[ωB97M-V//ωB97X-D3(BJ)] the gas-phase dissociation Ga(OiPr)2⁺ → Ga(OiPr) + OiPr⁺ (rearranged) (remark: not checked against measurements): dissociation energy D_0 = 0.27 eV
[rev-vdW-DF2 with spin-orbit coupling] a 6-layer stack of H-MoTe2 in AbA BcB AbA BcB AbA BcB stacking, sites lettered from the bottom, anions in capitals (remark: not checked against measurements): VBM weight on layer 6 from the bottom = 29 %, vacuum-aligned CBM at fractional position 0.63 along Γ→K (top-side vacuum reference) = -4.188 eV, proportion of the conduction-band-edge state localised in layer 1 from the bottom = 6 %, proportion of the conduction-band-edge state localised in layer 2 from the bottom = 15 %, proportion of the conduction-band-edge state localised in layer 3 from the bottom = 29 %, proportion of the conduction-band-edge state localised in layer 4 from the bottom = 24 %
[HSE06 on r²SCAN geometries] In-Ga-Zn oxide (amorphous, 10:1:1 metal atomic ratio), O atom (bonded to 3 In; 3.43 Å from the defect) at an O vacancy holding one H (charge +1; as H on metal; the missing O was bonded to 3 In; nearest metals In at 1.9 Å, In at 2.2 Å, In at 2.8 Å, In at 3.3 Å and In at 3.6 Å) (remark: such values missed their lab check; a learned potential made the glass): electric quadrupole coupling constant C_Q of the O-17 nucleus = 4.30 MHz
[PBEsol] hydroxylated α-Al2O3(0001) (15.3 bridging OH/nm²), band of the bend of OH bonded to two Al and Mo (mixed with the bend of OH bonded to two Al; the highest in wavenumber of 4 such; one mode per cell) at the reacting site after the step O-H* + MoOCl4 → O-MoOCl3* + HCl, simulation cell of 1.4 nm² (remark: not checked against measurements; the product may have lower forms; rough, from few k-points): total in-plane IR intensity per cell (both components added) = 470 km/mol
[r²SCAN ΔSCF] monoclinic HZO (HfZrO4) (Pc), Al_Hf–V_O complex, polar orthorhombic phase, Hf and Zr in alternate (001) planes, charge -1, on the O site with 2 Hf at 2.13 to 2.25 Å and 2 Zr at 2.13 to 2.26 Å, atom: Hf with 6 O at 2.05 to 2.23 Å, 2.1 Å from the defect (remark: such values missed their lab check, which had only other elements; the frozen core may make Hf's shifts 10 to 20% too large): Hf 4f BE shift vs. pristine crystal = -1.16 eV, initial-state term of ΔE_B(Hf 4f) (defective minus perfect crystal) = -0.69 eV, final-state contribution to the Hf 4f core-level shift relative to the perfect crystal = -0.47 eV
[r²SCAN+rVV10//rev-vdW-DF2] SiH3OC(CH3)(CHC(CH3)(O))* → acac* + SiH3* on Mo(111), acac: acetylacetonate (remark: the same calculation in rev-vdW-DF2 missed its lab check; it probably has a faster way to split; only an estimate, as no saddle converged): transition-state energy referenced to the vapor-phase reactant = -4.11 eV
[HSE06] wurtzite aluminum nitride, O_N–Si_Al complex, lowest-energy configuration for each charge state (remark: not checked against measurements): hydrostatic strain-induced shift in formation energy for charge state q = 0 at ΔV/V = -1.5% = 45 meV, hydrostatic strain-induced shift in formation energy for charge state q = 0 at ΔV/V = +1.5% = -47 meV, ΔE_form (-2% biaxial strain, (001) plane, q = 0) = 34 meV, ΔE_form (+2% biaxial strain, (001) plane, q = 0) = -148 meV, change in defect formation energy at -1% strain under uniaxial stress along [100] for charge state 0, most favorable orientation = -45 meV, change in defect formation energy at +1% strain under uniaxial stress along [100] for charge state 0, most favorable orientation = -60 meV
[PBE0-D3(BJ)] gaseous Te(OiPr)2: Te-O internuclear separation (center-ligand) = 1.943 Å, intrinsic atomic orbital (IAO) charge of the central Te atom = 0.83 e, QTAIM atomic charge q(Te) at the central atom = 1.12 e
[ωB97M-V//ωB97X-D3(BJ)] dissociative electron ionisation of an isolated LaOCl molecule into LaO⁺, atomic chlorine and 2 outgoing electrons (remark: not checked against measurements): thermochemical threshold at 0 K = 10.12 eV
[r²SCAN+rVV10] bare Pt(111) surface, tricarbonyl(trimethylenemethane)ruthenium adsorbed on a full inhibitor layer of (dimethylamino)trimethylsilane (bound by SiMe3(NMe2) → SiC5H14N* + ½ H2; 1.8 per nm²), supercell area of 1.67 nm² (remark: not checked against measurements; it binds more strongly between the inhibitors): energy change on adsorption of the intact molecule (negative if bound) = -0.54 eV
[r²SCAN ΔSCF on HSE06 geometries] SiO2/Si(001) stack (structure 2), Si atom (bonded to 1 O at 1.68 Å and 3 Si at 2.36 to 2.39 Å; 1.7 Å from the defect's centre; 2.5 Å into the Si from the interface) at a regular Si-Si bond with added 2 H (charge 0; 1.3 Å into the Si from the interface) in a stack (remark: atoms' shifts narrowly missed their lab check; one small model of the interface; atoms move off their sites; the named bond stays whole, and another breaks; the frozen core made Si's shifts 12% too large in test molecules): Si 2p binding energy shift with respect to the average in the interior of defect-free silicon = 1.00 eV
[LDA] wurtzite Ga0.75Sc0.25N with Lu on 16.7% of the cation sites, stress-free, one quasi-random Ga28Sc12Lu8N48 cell (remark: not checked against measurements): lattice parameter a = 3.340 Å, c-axis length = 5.126 Å
[r²SCAN+rVV10] Si0.5Ge0.5(100)-(2×1), with one F on each dimer atom, etch step F(g) → F (on its neighbour Ge), with none of the surface's bonds parted (the first reaction of F• near the Ge-Ge back bond of (*Ge)GeF3; once the site has reacted with 2 F2), 1.22 nm² cell (remark: this method missed its lab check on barriers; a barrierless path may exist; a lower path may exist; another bond may react more easily; its electronic state is in doubt; one random arrangement of the alloy; semilocal DFT tends to lower or remove radicals' barriers; the etchant has already bound at the start; the product is barely a minimum; the saddle covers only part of the step; the saddle may be that of another motion): barrier height for the reverse reaction = 0.02 eV
[PBEsol + transition-state theory with r²SCAN vibrations] tetragonal pentamolybdenum trisilicide (Mo5Si3) (I4/mcm), V_Si defect (remark: the same calculation in r2SCAN missed its lab check on diffusion in compounds; a lower path may exist): log10 of the defect diffusivity in the basal plane in cm²/s at 300 °C = -49.4
[r2SCAN] tantalum and nitrogen co-doped monoclinic HfO2 (P21/c) with cation-site and anion-site dopant fractions of 6.25% and 3.12% respectively, unstressed, disorder represented by a single Hf30Ta2O62N2 quasirandom cell (remark: not checked against measurements): total energy relative to the ferroelectric orthorhombic phase (Pca21) = -70.2 meV per formula unit
[r²SCAN+rVV10] AlN in the flat-layer P6_3/mmc-type hexagonal structure (planarity imposed), 50% of cation sites occupied by In, unstressed, disorder represented by a single Al24In24N48 quasirandom cell (remark: not checked against measurements): lattice parameter a = 3.501 Å, c-axis length = 4.611 Å
[HSE06 on r²SCAN geometries] amorphous In-Ga oxide (In:Ga = 1:2), Ga atom (neighbours O at 1.86, 1.88 and 1.89 Å; nearest metal Ga at 3.05 Å; 1.75 Å from the defect) with the most spin in its sphere at an O vacancy (charge +1; the missing O was bonded to 1 In and 2 Ga; nearest metals Ga at 1.8 Å, Ga at 1.9 Å, In at 2.0 Å, Ga at 3.0 Å and Ga at 3.3 Å) (remark: a learned potential made the glass; this form is never the stable one in HSE06): site-projected s spin magnetisation (PAW sphere) = 0.100 electrons, p component of the local spin magnetization in the PAW sphere = 0.085 electrons, d-projected spin population within the atomic PAW sphere = 0.011 electrons
[PBEsol on r²SCAN+rVV10 geometries] unsupported 8-cation-layer (101) slab cleaved from ferroelectric o-HfO2 (Pca21), c as the polar axis, 2 O removed from each side per 36 Å² cell, 2 F added for every O removed (remark: not checked against measurements; it may have no barrier to the lower form; only metastable): vacuum level of the positively polarized surface relative to the negatively polarized surface = -1.48 eV
[HSE06 on r²SCAN+rVV10 geometries] a free-standing (111) film of 4 cation layers cut from cubic (Fm-3m) ZrO2, bare, held to its symmetry (remark: not checked against measurements): parent bulk phase energy with the monoclinic (P21/c) bulk set to zero = 169.9 meV per cation
[r²SCAN+rVV10 + harmonic transition-state theory on rescaled r²SCAN geometries and vibrations] tetragonal titanium trialuminide (TiAl3) (I4/mmm), C interstitial migration, along the fastest diffusion direction, nearly isotropic (remark: not checked against measurements): base-10 logarithm of the diffusivity D (m²/s) at 100 °C = -35.4, base-10 logarithm of the diffusivity D (m²/s) at 400 °C = -22.2, base-10 logarithm of the diffusivity D (m²/s) at 800 °C = -15.9, diffusion activation energy Q (from the slope of the Arrhenius plot at 400 °C) = 2.21 eV, log10 D_0 (D_0 in m²/s, T = 400 °C) = -5.6
[r2SCAN] In-Ga-Zn oxide (amorphous, 3:1:2 metal atomic ratio), O atom (bonded to 1 In, 1 Ga and 2 Zn; 2.79 Å from the defect) at an O vacancy (charge +2; the missing O was bonded to 1 In and 3 Zn; nearest metals Zn at 2.2 Å, In at 2.3 Å, Zn at 2.5 Å, Zn at 2.5 Å and Zn at 3.4 Å) (remark: such values missed their lab check; a learned potential made the glass): electric quadrupole coupling constant C_Q of the O-17 nucleus = 2.34 MHz, η_Q = 0.55
[transition-state theory on rev-vdW-DF2//r²SCAN+rVV10] amorphous SiO2 with 4.1 OH per nm², carrying the product of O-H* + MoOCl4 → O-MoOCl3* + HCl, reaction MoOCl3* + H2 → MoHCl3(OH)*, surface cell area 1.45 nm², p = 10 Pa (remark: not checked against measurements; one patch of a glass that a learned potential made; the product can fall back, so it assumes a further step that takes 1 s; the slab has a lower form; with estimated vibrations): common logarithm of the net per-site reaction rate in s⁻¹ at 150 °C, competition from other reactions ignored = -25.2, common logarithm of the net per-site reaction rate in s⁻¹ at 250 °C, competition from other reactions ignored = -22.5, common logarithm of the net per-site reaction rate in s⁻¹ at 350 °C, competition from other reactions ignored = -20.8, common logarithm of the net per-site reaction rate in s⁻¹ at 450 °C, competition from other reactions ignored = -19.5
[PBE0-D3(BJ)//ωB97X-D3(BJ)] dissociative electron ionisation of an isolated CH2FCF2 molecule into C2HF3⁺, atomic hydrogen and 2 outgoing electrons, parent molecule: 1,1,2-trifluoroethyl radical (remark: not checked against measurements): thermochemical threshold at 0 K = 11.64 eV
[r²SCAN with semicore states] In-Ga-Zn oxide (amorphous, 5:1:6 metal atomic ratio), O atom (bonded to 1 In and 2 Zn at 1.91 to 2.04 Å), melt-quench model no. 3, without defects (remark: such values missed their lab check; a learned potential made the glass): electric quadrupole coupling constant C_Q of the O-17 nucleus = 4.36 MHz